Simulation summary

Q: What does ωB97M-V//r2SCAN+rVV10 give for SiH2(NMe2)2 adsorbed on amorphous Al2O3 with 7.2 OH per nm² (adsorbed without dissociation, 0.90/nm²) (remark: not checked against measurements; one small patch, and a learned potential made the glass; the surface is metastable, as it has a lower form)?
A: The ΔE<sub>ads</sub> (negative means binding) is -1.51 eV.

Q: What does ωB97M-V//r2SCAN+rVV10 give for WOCl4 adsorbed on a free monolayer of MoS2 (coverage 0.72 per nm², intact) (remark: not checked against measurements)?
A: The ΔE<sub>ads</sub> (negative means binding) is -0.65 eV.